Task: estimate the r2SCAN+rVV10 result for the reaction Ru(tmm)(CO)3 → Ru(tmm)(CO)2* + CO (Ru(tmm)(CO)3 = tricarbonyl(trimethylenemethane)ruthenium) on Si(100)-(2×1):OH,H (one pair per dimer, OH confined to one side of the dimer row) (1.18 nm² supercell).
Answer: d_TS(Ru–O) of the bond formed in the reaction 2.64 angstrom, d_TS(Ru–C) of the bond cleaved in the reaction 2.67 angstrom and lower bound on the imaginary frequency of the transition state 120 cm^-1